Within r2SCAN meta-GGA, N diffusion along the Σ17 (530)[001] symmetric tilt grain boundary in bcc Mo (remark: this method missed its lab check) is found to have a Q ∥ [001] (incl. any defect formation) of 1.31 eV, a Q ∥ [3-50] (incl. any defect formation) of 1.31 eV, a minimum activation energy over directions, referenced to bulk diffusion of 0.52 eV and an effective boundary activation energy with segregation, Qgb + E_seg, minus the bulk activation energy (lowest-Q direction) of -1.43 eV.

W diffusion along the (11-21)[1-100] symmetric tilt grain boundary in hcp Ru was studied in r2SCAN meta-GGA (remark: this method missed its lab check), where its Q ∥ [1-100] (incl. any defect formation) equals 3.27 eV, its Q ∥ [11-2-6] (incl. any defect formation) equals 3.27 eV, its minimum activation energy over directions, referenced to bulk diffusion equals -1.99 eV and its effective boundary activation energy with segregation, Qgb + E_seg, minus the bulk activation energy (lowest-Q direction) equals -2.17 eV.

Within r2SCAN meta-GGA, Th diffusion along the Σ5 (001) twist grain boundary in fcc Ir (remark: this method missed its lab check) is found to have a Q ∥ [310] (incl. any defect formation) of 4.48 eV, a Q ∥ [-130] (incl. any defect formation) of 4.48 eV, a minimum activation energy over directions, referenced to bulk diffusion of 1.48 eV and an effective boundary activation energy with segregation, Qgb + E_seg, minus the bulk activation energy (lowest-Q direction) of -2.16 eV.

Ar diffusion along the Σ5 (310)[001] symmetric tilt grain boundary in fcc Rh was studied in r2SCAN meta-GGA (remark: this method missed its lab check), where its Q ∥ [001] (incl. any defect formation) equals 2.06 eV and its Q ∥ [1-30] (incl. any defect formation) equals 2.22 eV.

W diffusion along the coincident-site Mo(110)/TaN(0001) heterointerface (Ta-terminated, WC-type TaN) (coincidence-site match of 15:14 surface cells, θ = 0.4°, TaN strain 1.4%, -0.7%) was studied in r2SCAN meta-GGA (remark: this method missed its lab check; an idealized interface), where its Q ∥ [-111] (incl. any defect formation) equals 4.79 eV, its Q ∥ [1-12] (incl. any defect formation) equals 4.40 eV, its minimum activation energy over directions, referenced to bulk diffusion equals -0.31 eV and its effective boundary activation energy with segregation, Qgb + E_seg, minus the bulk activation energy (lowest-Q direction) equals -0.32 eV.